First-principles data

[harmonic transition-state theory on r2SCAN+rVV10//rev-vdW-DF2] NH_ads → H_ads + N_ads on the (111) surface of nickel (remark: the same calculation in rev-vdW-DF2 missed its lab check on barriers): log10 of the forward rate constant in s⁻¹ (200 °C) = -0.3, log10 of the forward rate constant in s⁻¹ (300 °C) = 2.2, log10 of the forward rate constant in s⁻¹ (400 °C) = 3.9, log10 of the backward rate constant in s⁻¹ (300 °C, per site at unit coverages) = 4.6
[harmonic transition-state theory on RPBE//rev-vdW-DF2] the reaction Al(CH3)Br2* → AlBr2* + CH3* on Mo(111): log10 of the forward rate constant in s⁻¹ (200 °C) = 6.0, log10 of the forward rate constant in s⁻¹ (300 °C) = 7.1, log10 of the forward rate constant in s⁻¹ (400 °C) = 7.9, log10 of the backward rate constant in s⁻¹ (300 °C, per site at unit coverages) = 7.7, log10 of the reaction probability per collision from the gas (300 °C) = 0.0
[harmonic transition-state theory on rev-vdW-DF2] splitting of chemisorbed SiClI2 into adsorbed SiI2 and a chlorine adatom on Si-terminated Mo3Si(110) (remark: this method missed its lab check on barriers): log10 of the forward rate constant in s⁻¹ (200 °C) = 6.0, log10 of the forward rate constant in s⁻¹ (300 °C) = 7.2, log10 of the forward rate constant in s⁻¹ (400 °C) = 8.0, log10 of the backward rate constant in s⁻¹ (300 °C, per site at unit coverages) = 8.5
[harmonic transition-state theory on rev-vdW-DF2] *CH3CHCH2 → *CH3CHCH + *H on C54-TiSi2(111) (Si-terminated) (remark: this method missed its lab check on barriers): log10 of the forward rate constant in s⁻¹ (200 °C) = 7.0, log10 of the forward rate constant in s⁻¹ (300 °C) = 8.1, log10 of the forward rate constant in s⁻¹ (400 °C) = 8.9, log10 of the backward rate constant in s⁻¹ (300 °C, per site at unit coverages) = 6.9, log10 of the reaction probability per collision from the gas (300 °C) = -3.7
[harmonic transition-state theory on RPBE//rev-vdW-DF2] the reaction CCC* → C2* + C* on Ir(211) (remark: the barrier may be too low, as DFT didn't follow the whole path): log10 of the forward rate constant in s⁻¹ (200 °C) = -1.2, log10 of the forward rate constant in s⁻¹ (300 °C) = 1.2, log10 of the forward rate constant in s⁻¹ (400 °C) = 3.0, log10 of the backward rate constant in s⁻¹ (300 °C, per site at unit coverages) = -5.2
[harmonic transition-state theory on RPBE//rev-vdW-DF2] CH3C(C)C(CH3)CHO + O → CH3C(C)C(CH3)CO + OH reaction with all species adsorbed on Ru(10-15): log10 of the forward rate constant in s⁻¹ (200 °C, per site at unit coverages) = -8.2, log10 of the forward rate constant in s⁻¹ (300 °C, per site at unit coverages) = -4.4, log10 of the forward rate constant in s⁻¹ (400 °C, per site at unit coverages) = -1.8, log10 of the backward rate constant in s⁻¹ (300 °C, per site at unit coverages) = -4.7
[harmonic transition-state theory on rev-vdW-DF2] scission of surface-bound CHCCHCO into surface-bound CHCCH and CO on Rh(111) (remark: this method missed its lab check on barriers): log10 of the forward rate constant in s⁻¹ (200 °C) = 6.8, log10 of the forward rate constant in s⁻¹ (300 °C) = 8.1, log10 of the forward rate constant in s⁻¹ (400 °C) = 9.0, log10 of the backward rate constant in s⁻¹ (300 °C, per site at unit coverages) = 0.3, log10 of the reaction probability per collision from the gas (300 °C) = 0.0
[harmonic transition-state theory on rev-vdW-DF2] Cp(ads) → cyclo[CCHCHCHCH](ads) + H(ads) on the Co(0001) surface (remark: this method missed its lab check on barriers): log10 of the forward rate constant in s⁻¹ (200 °C) = 3.0, log10 of the forward rate constant in s⁻¹ (300 °C) = 4.9, log10 of the forward rate constant in s⁻¹ (400 °C) = 6.2, log10 of the backward rate constant in s⁻¹ (300 °C, per site at unit coverages) = 9.3
[harmonic transition-state theory on optB88-vdW//rev-vdW-DF2] the reaction SiClF3* → SiF3* + Cl* on Si-terminated Mo5Si3(110) (remark: the same calculation in rev-vdW-DF2 missed its lab check on barriers): log10 of the forward rate constant in s⁻¹ (200 °C) = 6.3, log10 of the forward rate constant in s⁻¹ (300 °C) = 7.2, log10 of the forward rate constant in s⁻¹ (400 °C) = 7.9, log10 of the backward rate constant in s⁻¹ (300 °C, per site at unit coverages) = -3.8, log10 of the reaction probability per collision from the gas (300 °C) = -5.6
[harmonic transition-state theory on r2SCAN+rVV10//rev-vdW-DF2] CCC(ads) → C2(ads) + C(ads) on mixed-terminated (Al/Ni) NiAl(110) (remark: the same calculation in rev-vdW-DF2 missed its lab check on barriers): log10 of the forward rate constant in s⁻¹ (200 °C) = 1.4, log10 of the forward rate constant in s⁻¹ (300 °C) = 3.4, log10 of the forward rate constant in s⁻¹ (400 °C) = 4.8, log10 of the backward rate constant in s⁻¹ (300 °C, per site at unit coverages) = -1.1
[harmonic transition-state theory on optB88-vdW//rev-vdW-DF2] reaction HMe-amd* → Me-amd* + H* on Al/Sc-terminated Al3Sc(111), HMe-amd: N,N'-dimethylacetamidine, Me-amd: N,N'-dimethylacetamidinate (remark: the same calculation in rev-vdW-DF2 missed its lab check on barriers): log10 of the forward rate constant in s⁻¹ (200 °C) = 7.4, log10 of the forward rate constant in s⁻¹ (300 °C) = 8.6, log10 of the forward rate constant in s⁻¹ (400 °C) = 9.5, log10 of the backward rate constant in s⁻¹ (300 °C, per site at unit coverages) = 1.5, log10 of the reaction probability per collision from the gas (300 °C) = 0.0
[harmonic transition-state theory on optB88-vdW//rev-vdW-DF2] reaction CpH* → (Cp)* + H* on Si-terminated tetragonal MoSi2(112) (remark: the same calculation in rev-vdW-DF2 missed its lab check on barriers): log10 of the forward rate constant in s⁻¹ (200 °C) = 2.3, log10 of the forward rate constant in s⁻¹ (300 °C) = 4.3, log10 of the forward rate constant in s⁻¹ (400 °C) = 5.7, log10 of the reaction probability per collision from the gas (300 °C) = 0.0
[harmonic transition-state theory on RPBE//rev-vdW-DF2] dissociation of Al(N(CH3)2)Cl* into AlCl* and N(CH3)2* on Al/Rh-terminated RhAl(110): log10 of the forward rate constant in s⁻¹ (200 °C) = 4.1, log10 of the forward rate constant in s⁻¹ (300 °C) = 5.6, log10 of the forward rate constant in s⁻¹ (400 °C) = 6.6, log10 of the backward rate constant in s⁻¹ (300 °C, per site at unit coverages) = 10.3
[harmonic transition-state theory on RPBE//rev-vdW-DF2] reaction Co(tmeda)Cl* → Co(tmeda)* + Cl* on Al/Co-terminated CoAl(110), tmeda: tetramethylethylenediamine (remark: may include the slab's own magnetism; the program warned about an electronic state): log10 of the forward rate constant in s⁻¹ (200 °C) = 12.8, log10 of the forward rate constant in s⁻¹ (300 °C) = 12.8, log10 of the forward rate constant in s⁻¹ (400 °C) = 12.8, log10 of the backward rate constant in s⁻¹ (300 °C, per site at unit coverages) = 5.6
[harmonic transition-state theory on r2SCAN+rVV10//rev-vdW-DF2] the reaction W((CH3)3CN)(N(CH3)2)* → W((CH3)3CN)* + N(CH3)2* on Si-terminated tetragonal WSi2(112) (remark: the same calculation in rev-vdW-DF2 missed its lab check on barriers): log10 of the forward rate constant in s⁻¹ (200 °C) = 6.9, log10 of the forward rate constant in s⁻¹ (300 °C) = 8.1, log10 of the forward rate constant in s⁻¹ (400 °C) = 8.9, log10 of the backward rate constant in s⁻¹ (300 °C, per site at unit coverages) = 6.6
[harmonic transition-state theory on r2SCAN+rVV10//rev-vdW-DF2] MoO2(NH2)Br2(a) + H(a) → MoO2(NH2)Br(a) + HBr(a) step on a β-Mo2N(001) slab with both Mo and N in the terminating layer (remark: the same calculation in rev-vdW-DF2 missed its lab check on barriers; a much lower path may exist; only an estimate, as no saddle converged): log10 of the forward rate constant in s⁻¹ (200 °C, per site at unit coverages) = -9.2, log10 of the forward rate constant in s⁻¹ (300 °C, per site at unit coverages) = -5.6, log10 of the forward rate constant in s⁻¹ (400 °C, per site at unit coverages) = -3.1, log10 of the backward rate constant in s⁻¹ (300 °C, per site at unit coverages) = 3.1
[harmonic transition-state theory on rev-vdW-DF2] the reaction cyclo[C(CCH3)CCCHCH]* → cyclo[C(CCH2)CCCHCH]* + H* on Ni/Si-terminated NiSi(111) (remark: this method missed its lab check on barriers): log10 of the forward rate constant in s⁻¹ (200 °C) = 4.4, log10 of the forward rate constant in s⁻¹ (300 °C) = 5.8, log10 of the forward rate constant in s⁻¹ (400 °C) = 6.8, log10 of the backward rate constant in s⁻¹ (300 °C, per site at unit coverages) = 5.4
[harmonic transition-state theory on RPBE//rev-vdW-DF2] splitting of chemisorbed HN(CH3)2 into adsorbed N(CH3)2 and a hydrogen adatom on Al-terminated RuAl(100): log10 of the forward rate constant in s⁻¹ (200 °C) = 4.2, log10 of the forward rate constant in s⁻¹ (300 °C) = 5.8, log10 of the forward rate constant in s⁻¹ (400 °C) = 6.9, log10 of the backward rate constant in s⁻¹ (300 °C, per site at unit coverages) = 4.0, log10 of the reaction probability per collision from the gas (300 °C) = -7.8
[harmonic transition-state theory on r2SCAN+rVV10//rev-vdW-DF2] surface decomposition of CH3C(CH2)N* to CH2C(CH2)N* + H* on the Al termination of θ-CuAl2(001) (remark: the same calculation in rev-vdW-DF2 missed its lab check on barriers; the surface itself rearranges): log10 of the forward rate constant in s⁻¹ (200 °C) = -0.4, log10 of the forward rate constant in s⁻¹ (300 °C) = 1.8, log10 of the forward rate constant in s⁻¹ (400 °C) = 3.4, log10 of the backward rate constant in s⁻¹ (300 °C, per site at unit coverages) = 1.3
[harmonic transition-state theory on optB88-vdW//rev-vdW-DF2] reaction Hf(N(CH3)2)(NH)* → Hf(N(CH3)2)N* + H* on Hf/N-terminated HfN(100) (remark: the same calculation in rev-vdW-DF2 missed its lab check on barriers; the program warned about an electronic state; the barrier may be too low, as DFT didn't follow the whole path): log10 of the forward rate constant in s⁻¹ (200 °C) = 1.1, log10 of the forward rate constant in s⁻¹ (300 °C) = 3.2, log10 of the forward rate constant in s⁻¹ (400 °C) = 4.6, log10 of the backward rate constant in s⁻¹ (300 °C, per site at unit coverages) = 6.0
[harmonic transition-state theory on r2SCAN+rVV10//rev-vdW-DF2] the reaction TaH* + H* → Ta* + H2* on Si-terminated TaSi2(10-12) (remark: the same calculation in rev-vdW-DF2 missed its lab check on barriers; the surface itself rearranges): log10 of the forward rate constant in s⁻¹ (200 °C, per site at unit coverages) = -0.6, log10 of the forward rate constant in s⁻¹ (300 °C, per site at unit coverages) = 1.8, log10 of the forward rate constant in s⁻¹ (400 °C, per site at unit coverages) = 3.5